Computed values

Nb3CN2 (C2/m), (100) surface, 14.1 Å film
functional: PBEsol
work function: 3.9 eV

NaLaHf2O6 (I-42m)
functional: PBE
electron effective mass m*: 1.53 mₑ

δ-H2Ti
functional: LDA
D(E) averaged from about 0.2 eV below to about 0.2 eV above EF: 0.588 states/eV per atom
avg. Fermi velocity vF: 1.920 10⁵ m/s

trigonal HfSSe (P3m1, no. 156), freestanding sheet, 3-layer-thick film
functional: PBE+D3(BJ)
VBM depth below vacuum: 5.7 eV

hexagonal AlC2Ti3 (P63/mmc, no. 194)
functional: LDA
D(E) averaged from about 0.4 eV below to about 0.4 eV above EF: 0.330 states/eV per atom

CoFe (P3m1), Ni substituting for Co (site 2 of 3), 8.33% Ni
functional: PBEsol
D(E) averaged from about 0.4 eV below to about 0.4 eV above EF: 1.397 states/eV per atom
spin polarisation near the Fermi level: -10.91 %
total spin moment per cell: 42.13 Bohr magnetons
maximum local spin moment: 2.225 Bohr magnetons

orthorhombic AsIn3PSb (Cmc21, no. 36)
functional: PBE
mass per unit volume: 6.183 g cm⁻³
mean nearest-neighbour distance: 2.733 Å
unit cell dimension a: 5.822 Å
lattice parameter b: 5.825 Å
lattice constant c: 18.12 Å
mean Sb–neighbor distance (6 nearest neighbors): 2.997 Å

orthorhombic As2Ga3N (Imm2, no. 44), (100) surface, 3.7 Å thick film
functional: PBEsol
γ_surf: 0.5 J/m2